Simulation summary

TASK predicts that O vacancy in the vicinity of the a-SiO<sub>2</sub>/a-Y<sub>2</sub>O<sub>3</sub> interface (at a depth of 5.6 Å in amorphous SiO<sub>2</sub> from interface 1, 2-fold coordinated by Si) (remark: one site in one model; a metastable level in HSE06; includes a wider rearrangement of the stack; an unsure charge correction; the same calculation in HSE06 missed its lab check) has an E<sub>t</sub> − E<sub>v</sub> (+2/+1), a-Y<sub>2</sub>O<sub>3</sub> of 2.73 eV.